Calculated properties

Within r²SCAN+rVV10, the reaction CoCp2 → C10H9Co* + H* (by C-H scission; CoCp2 = bis(cyclopentadienyl)cobalt) at a full inhibitor layer of (dimethylamino)trimethylsilane (bound by SiMe3(NMe2) → SiC5H14N* + ½ H2; 2.0 per nm²) on bare Co(0001) surface (1.47 nm² of surface per supercell) (remark: the inhibitors move aside, over an unknown barrier) is found to have a Bader charge of the reacting Co atom at the transition state of 0.06 e, a Bader charge of the reacting C atom at the transition state of -0.20 e and a Bader charge of the reacting H atom at the transition state of -0.07 e.